Calculated properties

The (10-4) face of Mn3(PO4)2 (P2_1/c) (outermost layer O, subsurface O) was studied in r²SCAN+U, where its filled surface states above valence top equals 0.20 eV and its tensile surface stress averaged over directions equals 2.1 N/m.